Simulation summary

* a-InGaZnO4 at a low density of 5.53 g/cm³, O atom (bonded to 2 In and 1 Zn; 3.57 Å from the defect) at an O vacancy holding two H (charge +2; as one H on metal and a hydroxyl; the missing O was bonded to 1 In and 2 Ga; nearest metals Ga at 1.7 Å, In at 2.2 Å, Ga at 2.5 Å, Zn at 3.0 Å and Ga at 3.5 Å): DFT (r2SCAN) (remark: such values missed their lab check; a learned potential made the glass) C_Q (e²qQ/h) of ¹⁷O 5.89 MHz, asymmetry parameter η of the electric field gradient tensor 0.31